Simulation summary

1. W2V2S7Se in P3m1: rVV10 average DOS within approximately ±0.4 eV of the Fermi level 0.242 states/eV per atom, DOS spin polarization near EF -28.90 %, maximum site-projected spin moment 0.783 μB
2. HfSe3 in P21/m, Nb substitutional on Hf, site fraction 1/8: r2SCAN+D3(BJ) average DOS within approximately ±0.4 eV of the Fermi level 0.149 states/eV per atom
3. MoPt2Si3 in Pmc21, Co substitutional on Pt (10-fold site), site fraction 1/8: DFT-HSE06 average DOS within approximately ±0.4 eV of the Fermi level 0.146 states/eV per atom
4. Ta2WMn in Fm-3m, Cr substitutional on W, dopant: Cr, 12.5%: DFT-HSE06 average DOS within approximately ±0.4 eV of the Fermi level 0.631 states/eV per atom
5. Hf3Zr9O4 in R32, P substitutional on O (next to 3 Hf and 3 Zr), site fraction 1/8: r2SCAN+D3(BJ) average DOS within approximately ±0.4 eV of the Fermi level 0.544 states/eV per atom
6. Ca2Ni3P4 in P-4m2, neutral Ni vacancy (site 2 of 3), 36-atom host supercell: DFT-r2SCAN average DOS within approximately ±0.4 eV of the Fermi level 0.477 states/eV per atom
7. SrCaAuSi3 in Fmmm, neutral Sr-on-Ca antisite, 24-atom cell: DFT-PBEsol average DOS within approximately ±0.4 eV of the Fermi level 0.244 states/eV per atom
8. h-TiAl2, Li substitutional on Al (site 1 of 3), site fraction 1/24: DFT-PBEsol average DOS within approximately ±0.4 eV of the Fermi level 0.522 states/eV per atom
9. CrRh7 in Fm-3m, neutral Cr vacancy, 32-atom host supercell: DFT-PBEsol average DOS within approximately ±0.4 eV of the Fermi level 1.138 states/eV per atom, DOS spin polarization near EF 11.83 %, maximum site-projected spin moment 1.911 μB
10. AsP3 in Cm: rVV10 average DOS within approximately ±0.4 eV of the Fermi level 0.169 states/eV per atom
11. Sc3SiC in Pm-3m: r2SCAN+rVV10 average DOS within approximately ±0.4 eV of the Fermi level 0.422 states/eV per atom
12. ThSi2-type YSi2 in I41/amd: DFT-HSE06 average DOS within approximately ±0.4 eV of the Fermi level 0.345 states/eV per atom
13. PdMoP2 in P63/mmc, neutral P vacancy, 32-atom host supercell: DFT-r2SCAN average DOS within approximately ±0.4 eV of the Fermi level 0.369 states/eV per atom
14. antiperovskite MgCo3C in Pm-3m: PBEsol+SOC average DOS within approximately ±0.4 eV of the Fermi level 0.953 states/eV per atom, maximum site-projected spin moment 0.388 μB, maximum absolute site-resolved orbital moment m_orb 0.047 μB
15. Sc3CoAl5 in Amm2, Ir substitutional on Co, site fraction 1/4: DFT-r2SCAN average DOS within approximately ±0.4 eV of the Fermi level 0.477 states/eV per atom
16. Nb5Te4 in I4/m, Zn substituting for Nb (12-fold site), 1 in 25: DFT-r2SCAN average DOS within approximately ±0.4 eV of the Fermi level 0.437 states/eV per atom
17. TiNbCN in I41md: r2SCAN+SOC average DOS within approximately ±0.4 eV of the Fermi level 0.331 states/eV per atom
18. MgSc4Zr in P4/mmm: DFT-r2SCAN average DOS within approximately ±0.4 eV of the Fermi level 1.364 states/eV per atom
19. Mg2Sc6CO in Fm-3m, Cd substitutional on Mg, site fraction 1/6: DFT-r2SCAN average DOS within approximately ±0.4 eV of the Fermi level 0.761 states/eV per atom
20. NbPt7 in C2/m, neutral Nb-on-Pt antisite defect (next to 12 Pt), 32-atom host supercell: HSE12 average DOS within approximately ±0.4 eV of the Fermi level 0.427 states/eV per atom
21. 2H-VS2 in P63/mmc, Sc substituting for V, 1 in 8: r2SCAN+D3(BJ) average DOS within approximately ±0.4 eV of the Fermi level 0.312 states/eV per atom, DOS spin polarization near EF 30.23 %, net spin magnetic moment per cell 6.032 μB, maximum site-projected spin moment 1.046 μB
22. Ca5Au2Sn in Fmmm, neutral Sn-on-Ca antisite defect (site 1 of 3), 32-atom host supercell: r2SCAN+SOC average DOS within approximately ±0.4 eV of the Fermi level 0.584 states/eV per atom
23. YbNi2Si2 in I4/mmm, Ag substituting for Ni, 1 in 10: r2SCAN+SOC average DOS within approximately ±0.4 eV of the Fermi level 2.277 states/eV per atom
24. Ni5AsSe2 in Fmmm: rev-vdW-DF2 average DOS within approximately ±0.4 eV of the Fermi level 0.789 states/eV per atom